Calculated properties

interstitial H in amorphous InGaZnO4, mean over O sites bonded to 2 Ga + 2 Zn
functional: r²SCAN
remark: a learned potential made the glass; not checked against measurements
ΔE_site relative to the average oxygen site (charge +1): 0.03 eV